When a selenium self-interstitial (Se_i) in trigonal ordered Cd0.5Zn0.5Se (P3m1, No. 156) is calculated with r2SCAN+rVV10 with HSE06 band edges, the zero-phonon transition energy for electron capture by the q = +1 defect is 1.57 eV, the Franck-Condon shift d_FC for capture of an electron by a center of charge +1 is 0.30 eV, the average phonon energy for electron capture in charge state +1 is 19 meV, the lower bound on the Huang–Rhys factor S for electron capture in charge state +1 is 15.5, the classical electron capture barrier for charge state +1 is 1.35 eV and the luminescence band maximum for radiative capture of an electron by the defect with charge +1 is 1.27 eV.
When Al migration by the interstitial mechanism in Si3N4 (P63/m) (β-phase, charge +1) is calculated with r2SCAN meta-GGA, the migration energy along [0 0 1] is 0.58 eV.